formula	space group	case	theory	remark	result
amorphous oxide of Ga and Zn in the atomic ratio 1:5	-	O atom (bonded to 2 Ga and 1 Zn; 2.99 Å from the defect) at an O vacancy (charge +2; the missing O was bonded to 2 Ga and 1 Zn; nearest metals Zn at 2.3 Å, Ga at 2.9 Å, Ga at 2.9 Å, Zn at 3.0 Å and Zn at 3.2 Å)	HSE06 on r2SCAN geometries	such values missed their lab check; a learned potential made the glass; includes a lasting rearrangement of the glass	¹⁷O quadrupole coupling constant (C_Q) 5.14 MHz
Si0.5Ge0.5(100)-(2×1), with one Cl on each dimer atom	-	N atom (in FN; bonded to F, and to Si and Ge of the surface) of reacted NF3 (split into FN (on Ge and Si), F (on Si) and F (on Ge)), coverage 0.82 per nm²	r2SCAN ΔSCF on r2SCAN+rVV10 geometries	not checked against measurements; one random arrangement of the alloy; other products may be lower; less sure, as electrons probably drifted into a level that the hole pulls down	N 1s BE shift from N with 3 bonded F neighbors in NF3 vapor -9.46 eV; final-state effect on the N 1s core-electron binding energy shift from N bonded to 3 F in gaseous NF3 -4.15 eV
amorphous Ta54Ti36N10	-	melt-quenched	LDA on PBEsol geometries	a learned potential made the glass	g(EF) 0.98 states/(eV atom)
SiH3Cl* dissociation to SiH2Cl* + H* over I-precovered (5.9 nm⁻²), Si-terminated C54-TiSi2(111)	-	surface cell area 1.36 nm²	harmonic transition-state theory on RPBE//rev-vdW-DF2	the layer has a lower arrangement that the search missed; the saddle has no imaginary mode on a rigid slab; the surface itself rearranges; the layer rearranges into a higher form than its reference, and a lower one may exist; the reactant is unbound in this method, so this means little	log10(kf/s⁻¹) at 200 °C 1.0; log10(kf/s⁻¹) at 300 °C 2.7; log10(kf/s⁻¹) at 400 °C 3.9
SiO2/GaN stack with interfaces on the polar GaN faces	-	N atom (bonded to 4 Ga at 1.93 to 1.95 Å; 3.1 Å from the defect's centre; 1.4 Å into the GaN from the interface at the Ga face (0001) of GaN) at an N vacancy (charge +1; 3.9 Å into the GaN from the interface at the Ga face (0001) of GaN) in a stack	r2SCAN ΔSCF on HSE06 geometries	atoms' shifts narrowly missed their lab check; one small model of the interface	N 1s binding energy shift with respect to the same atom without the defect 0.38 eV
the reaction Ni(Me-amd)2(g) + [Al(CH3)2Cl]2(g) → NiAl(s) + Al(Me-amd)Cl2(g) + CH3NC(CH3)NCH2(g) + 1/2 H2(g) + 4 CH3(g)	-	Me-amd: N,N'-dimethylacetamidinate	rev-vdW-DF2	this method missed its lab check, putting depositions too far uphill	electronic energy change of the reaction, ΔE 6.17 eV; free energy of reaction, ΔGr, at 200 °C and a partial pressure of 1 bar for each gas 2.52 eV; free energy of reaction, ΔGr, at 300 °C and a partial pressure of 1 bar for each gas 1.87 eV; free energy of reaction, ΔGr, at 400 °C and a partial pressure of 1 bar for each gas 1.23 eV
adsorbed In monomer at a type-B step (triangular microfacet) on Hf(0001)	-	-	RPBE	the same calculation in r2SCAN+rVV10 missed its lab check on metal adatoms	adsorption energy at the step foot, relative to the free atom (negative = bound) -2.980 eV
alpha-quartz GeO2	P3121	Y on Ge's site next to interstitial H, in its lowest form at each charge	hybrid DFT (HSE06)	not checked against measurements	algebraically smallest eigenvalue of Pij, the elastic dipole tensor, in the 0 charge state (positive if the crystal expands) 0.7 eV; middle principal value of the elastic dipole tensor Pij at q = 0 (positive = expands the crystal) 5.0 eV; highest principal component of the elastic dipole tensor, P_max (charge state 0, positive for expansion of the host) 11.5 eV
hafnon (HfSiO4)	-	manganese-for-hafnium substitution, charge 0, spin 3/2, about C2v symmetry, nucleus: O with 1 Si at 1.64 Å, 1 Mn at 1.91 Å and 1 Hf at 2.19 Å, 1.91 Å from the atom with the most spin, mean of 2 alike	hybrid DFT (HSE06)	-	l = 1 component of the spin population in the atom's PAW sphere -0.076 electrons
HfSi(210) surface reaction SiI2N(CH3)2* → SiIN(CH3)2* + I* (Si-terminated slab, cell edges b < c < a)	-	-	RPBE//rev-vdW-DF2	not checked against measurements	energy change of the surface reaction, each species adsorbed on its own -0.27 eV
clean 2×1-reconstructed Si0.75Ge0.25(001) surface	-	band of the antisymmetric deformation of GeH3 bonded to Si (2 modes per cell) at the reacting site after the step GeH4(g) → GeH3* + H* (at the two atoms of one dimer (bare Si and bare Si)), cell area 2.4 nm²	rev-vdW-DF2	not checked against measurements; the product may have lower forms	IIR per cell (E ⊥ surface) 2.6 km/mol
Mo(CO)6 adsorbed on Si-terminated tetragonal MoSi2(112) precovered with 3.6 N(CH3)2 per nm²	-	1.65 nm² cell	rev-vdW-DF2	this method missed its lab check on clean surfaces	surface binding energy of the adsorbate, Eb (negative if bound) -0.40 eV
Si–O bond cleavage in SiF3-OSiH3 (a cluster model of SiO2) by HF2⁻ in aqueous solution	-	6 additional explicit water molecules, 1 M etchant, associative mechanism	ωB97M-V/C-PCM//B3LYP-D4	this method missed its lab check	Gibbs free energy barrier at 25 °C (largest rise from the reactants or any preceding minimum) 35.3 kJ mol⁻¹; log₁₀(k_TST/s⁻¹) per bond (25 °C, [etchant] = 1 M) 6.6
amorphous GeS2	-	one CO molecule, at one cell's bottleneck, centred 2.85 Å from the nearest atom of the undisturbed glass, closest contact C to S 3.21 Å, at the transition state	r2SCAN+rVV10	a learned potential made the glass; the barrier is only a lower bound for its path	highest harmonic vibrational wavenumber of the guest in the rigid glass 2170 cm^-1; 2nd highest guest harmonic frequency in the frozen-host approximation 160 cm^-1; 3rd highest harmonic frequency of the guest (host atoms fixed) 110 cm^-1; 4th highest harmonic normal-mode frequency of the gas species with the glass network fixed 80 cm^-1; 5th highest harmonic normal-mode frequency of the gas species with the glass network fixed 80 cm^-1
bare MgO(100)	-	reaction Mg* + 2 HCl(g) + 2 CH3CN(g) → Mg vacancy holding 2 H + MgCl2(CH3CN)2(g) at a top Mg atom (originally bonded to 5 O), 1.41 nm² cell	rev-vdW-DF2//r2SCAN+rVV10	not checked against measurements	net reaction energy per atom removed -0.75 eV
HfF4 adsorbed on Hf/N-terminated HfN(100)	-	-	detailed balance with unit sticking on rev-vdW-DF2	this method missed its lab check on binding energies	lg(k_des/s⁻¹) at T = 200 °C -16.5; lg(k_des/s⁻¹) at T = 300 °C -10.6; lg(k_des/s⁻¹) at T = 400 °C -6.6
amorphous In-Ga-Zn oxide (In:Ga:Zn = 1:4:1)	-	In atom (bonded to 6 O at 2.09 to 2.60 Å), defect-free, quenched sample 4	HSE06 on r2SCAN geometries	such values missed their lab check, which had only other elements; a learned potential made the glass	QCC C_Q for In-115 252 MHz
the reaction Ru(PhEt)(chd)* → Ru(chd)* + PhEt* on Ru(10-11)	-	PhEt: ethylbenzene, chd: 1,3-cyclohexadiene	harmonic transition-state theory on optB88-vdW//rev-vdW-DF2	the same calculation in rev-vdW-DF2 missed its lab check on barriers; an adsorbed state has a lower form, perhaps behind a barrier; the path may rise further; only an estimate, as no saddle converged	log10(kf/s⁻¹) at 200 °C 5.4; log10(kf/s⁻¹) at 300 °C 6.7; log10(kf/s⁻¹) at 400 °C 7.7
RuAl	Pm-3m, no. 221	freestanding 1.12-nm-thick (111)-oriented thin film, 13 atomic layers thick, Al-terminated top and bottom, top side covered with 6.5 ordered F adatoms per nm²	PBEsol on rescaled r2SCAN geometries	not checked against measurements	fluorine adsorption energy ΔE_ads per adatom (referenced to ½ F2, negative if favorable, without zero-point correction) -4.03 eV
amorphous oxide of In and Zn in the atomic ratio 1:3	-	In atom (bonded to 5 O at 2.09 to 2.22 Å), quenched structure 7, no defects	DFT (r2SCAN)	such values missed their lab check, which had only other elements; a learned potential made the glass	QCC C_Q for In-115 149 MHz; EFG tensor asymmetry 0.38
hexagonal ZnO (P63mc) with Bi substituting for 2.78% of the Zn atoms (1.2×10²¹ cm⁻³)	-	neutral dopants arranged periodically, fixed undoped r2SCAN cell, without spin-orbit interaction	TASK on r2SCAN geometries	not checked against measurements	Fermi level relative to the conduction band minimum in the rigid-band model of the undoped host with the same number of electrons 1.139 eV; rigid-band DOS at EF of the host at the same n-type carrier concentration 2e+21 per eV per cm³
reaction 1/2 Ni(s) + HI(g) → 1/2 NiI2(s) + 1/2 H2(g)	-	-	optB88-vdW//rev-vdW-DF2	not checked against measurements	electronic energy change of the reaction, ΔE -0.70 eV; free energy of reaction, ΔGr, at 200 °C and a partial pressure of 1 bar for each gas -0.25 eV; free energy of reaction, ΔGr, at 300 °C and a partial pressure of 1 bar for each gas -0.16 eV; free energy of reaction, ΔGr, at 400 °C and a partial pressure of 1 bar for each gas -0.08 eV
TiAl3	I4/mmm	V migration by the vacancy mechanism, starting from V on Al's site and a vacancy of Al, whose lowest pair has V moved to Ti's site, rich limits set by the pure elements or spontaneous vacancies, ignoring other compounds	RPBE on r2SCAN geometries	the same calculation in r2SCAN missed its lab check; a lower, disordered structure isn't counted; an upper bound; diffusion in real samples may be far faster	activation energy of diffusion with equilibrium vacancies, Ti-rich 2.73 eV; activation energy of diffusion with equilibrium vacancies, Al-rich 3.24 eV
amorphous In-Ga oxide (In:Ga = 1:1)	-	Ga atom (bonded to 5 O at 1.86 to 2.05 Å), defect-free, quenched sample 5	DFT (r2SCAN)	such values missed their lab check; a learned potential made the glass	⁷¹Ga quadrupolar coupling constant C_Q -14.3 MHz; EFG tensor asymmetry 0.57